- YAuPb [No. 216], (110)-oriented surface, 14.3 Å slab: revPBE electronic density of states near the Fermi level (within about 0.2 eV) 0.379 states/eV per atom
- Al2AsBi [R3m]: revPBE calculated VBM–CBM gap 0.0 eV
- SrNb3O6 [R3m], Ba substituting for Sr, 1 in 7: PBE (remark: doubtful: it includes the strain energy of another functional's geometry) substitutional energy 0.1 eV
- Li₂MnCoAs₂ [No. 115], (001)-oriented surface, 18.7 Å slab: PBE (remark: doubtful) vacuum work function 2.9 eV
- Cu₃TaSe₂S₂ [No. 35]: r2SCAN hole effective mass (harmonic mean over directions) 0.696 mₑ, mixing enthalpy with respect to P4̄3m Cu₃TaS₄ and P4̄3m Cu₃TaSe₄ -3.210 meV per atom
- CuSnO₂ [No. 99]: LDA electronic density of states near the Fermi level (within about 0.2 eV) 0.479 states/eV per atom, mean Fermi velocity ⟨v_F⟩ 3.091 10⁵ m/s
- C16 Al₂Cu, (101)-oriented surface, 9.5 Å slab: PBE vacuum work function 4.5 eV
- B1 cadmium monoxide: PBE (remark: doubtful) electronic density of states near the Fermi level (within about 0.2 eV) 0.045 states/eV per atom
- InAlPAs [No. 6]: PET-OMat-S+D3(BJ) (machine-learned potential) atomic volume 24 Å³ per atom
- AgTe₃ [No. 229]: PBEsol formation energy 0.0 eV per atom
- Mn2Fe3Ni7 [Fmmm]: SevenNet-0 (machine-learned potential) shear modulus (VRH average) 49.27 GPa, Young's modulus (Voigt–Reuss–Hill average) 131.8 GPa, Poisson's ratio (Voigt–Reuss–Hill average) 0.338
- NbSbO₅ [No. 9]: PBE unit-cell edge length a 13.10 angstrom, unit-cell edge length b 4.893 angstrom, unit-cell edge length c 5.517 angstrom